Computed values

Cd2Al2O5 (space group Cc), gap: HSE06, wavelength: 589, thickness: 500
functional: r²SCAN with independent particles and HSE06's gap, at long wavelengths
long-wave refractive index by independent particles: 1.89
long-wave birefringence by independent particles: 0.005

HfZnGa2 (space group I4/mmm)
functional: DFT (r2SCAN)
shear modulus: 66 GPa
Young's modulus: 165 GPa

ruthenium monosilicide (RuSi) (space group Pnma), (0 1 1)-oriented surface
functional: BEEF-vdW, on RPBE's structures
adsorption energy of H by BEEF-vdW: -0.23 eV

KCr15S24 (space group P2)
functional: DFT (r2SCAN)
remark: the magnetic order is undecided
net magnetic moment: 0.93 μB/atom